First-principles data

| Formula | Case | Functional | Remark | Result |
|---|---|---|---|---|
| α-quartz germanium oxide | Al substituting for Ge complexed with N substituting for O, charge +1, C1 symmetry, local vibrational mode: the 4th highest of 5 found about its light atoms, in a phonon gap | r2SCAN | its lab check passed, but had no case like this | change in harmonic vibrational frequency on ¹⁵N labelling of the ¹⁴N atom of the defect -3.3 1/cm; change in harmonic vibrational frequency on ¹⁸O labelling of one ¹⁶O lying 1.34 Å from the N of the defect -1.3 1/cm |
| Co(iPr-dad)2 adsorbed on Co/Si-terminated CoSi(100) precovered with 1.9 N(CH3)2 per nm² | 1.56 nm² cell, iPr-dad: 1,4-diisopropyl-1,4-diazabutadiene | RPBE//rev-vdW-DF2 | the same calculation in rev-vdW-DF2 missed its lab check on clean surfaces | adsorption energy E_ads (negative = bound) 2.31 eV; adsorption energy relative to that on the clean surface (positive = destabilized) 1.56 eV |
| a Ge vacancy near the interface of SiO2 on Si0.75Ge0.25(110) strained to Si | 2.9 Å into the Si0.75Ge0.25 from interface 1, at a site bonded to 1 Ge + 3 Si | HSE06 | one site in one model; one charge is only metastable; the defect moves or rebonds away from this site; not converged with the cell's size; this method missed its lab check | (+2/0) charge transition level above the VBM of Si₀.₇₅Ge₀.₂₅ -0.18 eV; EC − Et (+2/0, Si₀.₇₅Ge₀.₂₅) 1.07 eV; thermodynamic transition level ε(+2/0) relative to the valence band maximum of amorphous SiO₂ 3.64 eV; trap depth below the conduction band of amorphous SiO₂, +2/0 transition 3.83 eV; (-2/-3) charge transition level above the VBM of Si₀.₇₅Ge₀.₂₅ 1.26 eV; EC − Et (-2/-3, Si₀.₇₅Ge₀.₂₅) -0.36 eV |
| gas-phase reaction MoH2Cp2 + C6H5OH → MoH2(OC6H5)Cp + CpH | second reactant: a molecular model of a phenolic hydroxyl; surface modeled: an oxidised carbon mask, or a resist | PBE0-D3(BJ)//ωB97X-D3(BJ) | not checked against measurements | molar reaction enthalpy ΔrH at T = 298 K 152.3 kJ mol⁻¹ |
| SiO₂(101) (α-cristobalite, 4.9 single silanols/nm²) | reaction O-SiMe2Cl* + NH3 → O-SiMe2(NH2)* + HCl (co-reactant's ligand exchange; following O-H* + SiMe2Cl2 → O-SiMe2Cl* + HCl; the grafted Si is bonded to one O of the surface), simulation box cross-sectional area: 1.63 nm2 | HSE06-D3(BJ)//r²SCAN+rVV10 with a CCSD(T) cluster correction | r2SCAN+rVV10 missed its lab check on barriers; a higher saddle may lie on the way | activation energy Ea measured from the adsorbed state 0.89 eV; ETS relative to the separated reactants 0.21 eV; activation energy of the back reaction from an intermediate 0.63 eV; maximum rise in energy from any state to a later one on the full reaction and desorption profile 1.03 eV |
| Ge(100)-(2×1) surface with one OH and one H per dimer (all OH on the same side of the dimer row) | etch step (*Ge)2(*GeH)Ge(OH) + HCl(g) → (*Ge)2(*GeH)GeCl + H2O(g) (HCl replacing OH), Ge site (starting bonds O 1.80, Ge 2.44, Ge 2.45, Ge 2.52 Å) whose 1.80 Å bond is broken, cell area 1.28 nm² | HSE06-D3(BJ)//r²SCAN+rVV10 with a CCSD(T) cluster correction | r2SCAN+rVV10 missed its lab check on barriers; a higher saddle may lie on the way; a proton is already shared or passed in the adsorbed state; the saddle covers only a later part of the step | Ea (from the adsorbed state) 0.21 eV |
| clean (001)-oriented C54 TiSi₂ surface | F atom (in CF; bonded to C) of reacted CF2 (split into CF (on Si and Ti) and F (on Ti)), adsorption density 0.64 nm⁻² | RPBE ΔSCF on r²SCAN+rVV10 geometries | not checked against measurements; the thin slab distorts; the surface is metastable, as it has a lower form; other products may be lower | ΔBE(F 1s) vs. F bonded to C in CF₂(g) (adsorbate-free surface work function Φ added) -6.26 eV |
| gallium(III) nitride (GaN) | Cd substituting for Ga complexed with Fe substituting for Ga, spin-5/2 center with charge -1, near-Cs symmetry | r²SCAN on HSE06 geometries | - | total net spin on cadmium atoms 0.01 electrons; total net spin on iron atoms 3.97 electrons; total net spin on gallium atoms 0.12 electrons; total net spin on nitrogen atoms 0.89 electrons |
| interstitial H in amorphous In-Ga-Zn oxide (In:Ga:Zn = 1:1:2) | 162-atom sample no. 4 | HSE06 (relaxed in HSE06) + transition-state theory with r²SCAN prefactors | a learned potential made the glass; the activation energy is too high, to judge by measurements | log₁₀(D / cm² s⁻¹) at 400 °C for EF = E_CBM, including trapping at q = -1 -12.3 |
| YF₃(010) slab | reaction YBr* + F* + HBr(g) → YBr2* + HF(g) at a top Y atom (originally bonded to 8 F), periodic surface cell, 1.66 nm² in area | RPBE//r²SCAN+rVV10 | not checked against measurements | reaction energy ΔE for taking up the ligand 0.36 eV |
| Si-H bond cleavage in Si(SiH₃)(SnH₃)(OH)-H (a cluster model of SiGeSn) by F⁻ in aqueous solution | extra explicit waters: 3, etchant: 1 M, mechanism: associative | r²SCAN-D4/SMD//B3LYP-D4 | this method missed its lab check; no saddle was found, so a constrained structure stands in for it | activation free energy from the separated reactants to the first transition state (Si–F bond formation) at 25 °C 34.6 kJ mol⁻¹ |
| H/Si₀.₅Ge₀.₅(100)-(2×1) at a coverage of one H on each dimer atom | etch step (*Ge)(*Si)GeF2 + HF(g) + H2O(g) → (*Si)GeF3 + *GeH + H2O(g) (HF breaking the Ge-Ge back bond, with H2O as the proton's relay; once the site has reacted with 1 HF), at the Ge initially bonded to F at 1.75 and 1.77 Å, Si at 2.39 Å and Ge at 2.42 Å, breaking its 2.42 Å bond, 1.22 nm² cell | HSE06-D3(BJ)//r²SCAN+rVV10 | r2SCAN+rVV10 missed its lab check on barriers; one random arrangement of the alloy | Ea (from the adsorbed state) 1.90 eV; barrier height relative to the separated reactants 1.03 eV; E(TS) − E(adsorbed products) 1.23 eV |